linear response in r2SCAN predicts that hcp Mg (P63/mmc) (spin-orbit: if heavy) has a λep of 0.23. Experimentally, it has an electron–phonon coupling constant of 0.29 (hcp, tunnelling, proximity tunnel effect).

linear response in PBEsol predicts that LiSn3Se4 (I4/mmm) has a λep of 0.88.

linear response in r2SCAN predicts that Nb2C (Pbcn) (spin-orbit: if heavy) has a λep of 0.34.

linear response in PBEsol gives ScZrN2 (R-3m) a λep of 0.46.